crystal; theory; remark; result
amorphous 64.1ZrO2-10.5Bi2O3-17.7TiO2-7.7HfO2 (mol%); r2SCAN+rVV10; "a learned potential made the glass; this method failed its lab check; its conductivities tend to be low"; "AF thermal conductivity at room temperature 0.866 W/(m K); 300 K thermal diffusivity 0.358 mm²/s"
amorphous Si50N35H15 at 2.273 g/cm³; r2SCAN with HSE06's shift; "a learned potential made the glass; this method failed a lab check: refractive index"; n (λ = 633 nm) 2.583
amorphous Si46B30P24 oxide; r2SCAN+rVV10; a learned potential made the glass; "isochoric specific heat capacity from harmonic phonons at 100 K 0.276 kJ/(kg K); isochoric specific heat capacity from harmonic phonons at 150 K 0.424 kJ/(kg K); isochoric specific heat capacity from harmonic phonons at 200 K 0.553 kJ/(kg K); isochoric specific heat capacity from harmonic phonons at 250 K 0.663 kJ/(kg K); isochoric specific heat capacity from harmonic phonons at room temperature 0.759 kJ/(kg K); isochoric specific heat capacity from harmonic phonons at 400 K 0.909 kJ/(kg K)"
amorphous Ti55Hf27Al18 oxide; r2SCAN+rVV10; "a learned potential made the glass; this method failed its lab check; its conductivities tend to be low"; Allen-Feldman thermal conductivity at 600 K 1.23 W/(m K)